DFT results

Within dielectric-dependent PBE0, an a-La₀.₆Hf₀.₄O₁.₇ gate dielectric on GaN (remark: a learned potential made the glass) is found to have a calculated Eg of the dielectric of 5.67 eV.